uncovered (111) face of copper, Cl atom (bonded to As, and to Cu of the surface) of intact adsorbed AsCl3, at a coverage of 1.14/nm² by RPBE ΔSCF on r2SCAN+rVV10 geometries (remark: not checked against measurements; at best metastable, as a reacted form is lower) => Cl 2p3/2 core-level shift (CLS) from Cl bound to As in gas-phase AsCl3 after conversion to the vacuum scale by adding the adsorbate-free surface's work function -2.94 eV
H at an interstitial site in amorphous In-Ga-Zn oxide (In:Ga:Zn = 3:2:1 at. ratio), q = -1, hydroxyl with O–Ga = 1.87 Å and O–In = 2.14 Å, next O at 1.77 Å from H by DFT-r2SCAN (remark: a learned potential made the glass; this method's wavenumbers just missed their lab check) => harmonic ν(O-H) 3185 cm-1, interatomic distance of the O–H bond 0.991 Å, q_Bader(H) 0.61 e
a Si dangling bond (backed by three Si) near the interface of SiO2 on Si0.75Ge0.25(001) strained to Si, 0.8 Å into the Si0.75Ge0.25 from interface 2, total charge 0, reaction: Si• + NH3 → Si-NH2 + H by RPBE + transition-state theory with a kT/h prefactor (remark: one path at one site in one model; the bonds that change differ from those named; the released atom ends up bonded, not free; the products have a lower arrangement; not checked against measurements) => log10 of the ZPE-corrected reverse rate constant in s⁻¹ at 125 °C 6.4, log10 of the ZPE-corrected reverse rate constant in s⁻¹ at 400 °C 9.3
one added water molecule (whole or as two hydroxyls) in amorphous Ga-Zn oxide (Ga:Zn = 5:1), at a site beside a void where it rests at charge 0 as two hydroxyls, with O bonded to Ga at 1.91 Å, Zn at 2.08 Å, and O bonded to Ga at 1.95 Å, Zn at 2.08 Å, Ga at 2.09 Å, Fermi level at the conduction band minimum, against water vapour by DD-PBE0 (remark: a learned potential made the glass; not checked against measurements, and a related check on crystals missed; without dispersion; one site in one model) => formation energy of the defect in the 0 charge state -0.55 eV
cubic molybdenum (Mo) in No. 229, single Mo self-diffusion hop by the vacancy mechanism, jump vector (0.5, 0.5, 0.5) in fractional coordinates, jump length 2.73 Å by DFT-r2SCAN (remark: not checked against measurements) => saddle-point energy relative to the initial state 1.41 eV
reaction intermediate of MoO2F2 + AlCl3 → MoO2ClF + AlCl2F (ligand exchange, gas phase), singlet state, old and new bonds both present by PW6B95-D3(BJ)//ωB97X-D3(BJ) (remark: not checked against measurements) => H − H(separated reactants) at 298 K -103.9 kJ/mol
Cl-terminated Si(111), reaction H(g) + Cl* → HCl(g) (abstraction by a radical) at a surface Si atom, periodic surface cell, 1.15 nm² by r2SCAN+rVV10 => d(H–Cl) at the TS (bond formed) 1.69 Å, TS bond length of the Si–Cl bond that is cleaved 2.21 Å, νi(TS), lower bound 682 cm-1
SiFCH3 adsorbed on Si-terminated C54-TiSi2(111) by rev-vdW-DF2 => adsorbate net charge from Bader charge analysis -0.10 e, adsorbate-induced work function change, one adsorbate per 1.36 nm² -0.05 eV, highest adsorbate normal-mode frequency (harmonic approximation) 3041 cm-1
orthorhombic disilicon dinitride oxide (Si2N2O) in No. 36, hydrogen–fluorine complex (H_i–F_O), charge -1, spin 1/2, about Cs symmetry, nucleus: Si with 1 H at 1.76 Å, 3 N at 1.79 to 1.81 Å, 1 F at 1.90 Å and 1 Si at 2.47 Å, with the most spin, mean of 2 alike by PBEsol on HSE06 geometries (remark: this charge is never the stable one) => Voronoi spin population of the atom 0.230 electrons
GaAs (F-43m) with Sn on 3.12% of the Ga sites (6.9×10²⁰ cm⁻³), periodic array of neutral dopants, at the undoped r2SCAN lattice, no spin-orbit coupling by TASK on r2SCAN geometries (remark: the same calculation in HSE06 missed its lab check; the sampled k-points may miss some valleys) => Fermi level position above the VBM 2.072 eV, doping-induced increase in optical bandgap 0.594 eV
MoCl4 + SiH4 → MoH(SiH3)Cl4 (gas phase, oxidative addition) by transition-state theory with Eckart tunneling on ωB97M-V//ωB97X-D3(BJ) (remark: this method missed its lab check on rates; part of the path wasn't followed, so the barrier may be higher; needs a change of spin, so may be far slower; may be far slower at low pressure; a path in another spin may be far faster) => log10 P_rxn (per collision, singlet channel, T = 100 °C, high-pressure limit) -24.1, log10 P_rxn (per collision, singlet channel, T = 200 °C, high-pressure limit) -19.9, log10 P_rxn (per collision, singlet channel, T = 300 °C, high-pressure limit) -17.1, log10 P_rxn (per collision, singlet channel, T = 400 °C, high-pressure limit) -15.2
rearranged form of fluorinated wurtzite ZnO(10-10), with F, after adsorbing 4.5 HF per nm², reaction HF(g) → HF(surface, split or whole), 1.34 nm² cell by rev-vdW-DF2//r2SCAN+rVV10 (remark: not checked against measurements; a rebuilt layer, which a real surface needn't reach) => average reaction energy from zero to this coverage -0.95 eV, mean reaction energy between 3.0 nm⁻² and this coverage -0.85 eV
Mo(HCl)(NH)Cl2 adsorbate on the mixed molybdenum/nitrogen termination of beta-Mo2N(001) by optB88-vdW//rev-vdW-DF2 (remark: the same calculation in rev-vdW-DF2 missed its lab check; some starts fell apart, so it may be short-lived) => formation energy ΔEf with respect to solid molybdenum and gaseous HCl, NH3 and H2 -3.92 eV
tetragonal TaTiN2 in No. 141, interstitial aluminum diffusion, alloy with an ordered atomic arrangement by optB86b-vdW on r2SCAN geometries (remark: not checked against measurements) => activation energy for migration in the [100] direction 0.87 eV, migration barrier in all three dimensions 0.93 eV, E_sol of Al at the highest saddle point (μ_Al = E_bulk) 8.75 eV
one Mo atom on free-standing monolayer h-BN with a single B vacancy, at 6% biaxial tension by RPBE on r2SCAN+rVV10 geometries (remark: not checked against measurements; leaving the opening costs more) => barrier to cross the sheet from its landing position 0.60 eV
hydroxylated monoclinic ZrO2(-111), with 4.5 bridging OH per nm², C atom (bonded to 3 H and Si; one of 2 alike) of intact adsorbed SiMe2(NMe2)2, coverage 0.75 per nm² by PBEsol ΔSCF on r2SCAN+rVV10 geometries (remark: its lab check passed, but had no case like this; a bond of the surface opens) => C 1s XPS peak position on a binding-energy scale zeroed at the adsorbate-free surface's vacuum level and calibrated with one measured line 289.59 eV